First-principles data

## BGaIn<sub>2</sub>P<sub>4</sub> [Pm]
HSE06@PBE results
computed band-gap energy: 0.8 eV